LiY (space group Cmmm) by WC (remark: doubtful: it includes the strain energy of another functional's geometry) → alloy formation energy referenced to the P63/mmc phases of lithium and yttrium 161.5 meV per atom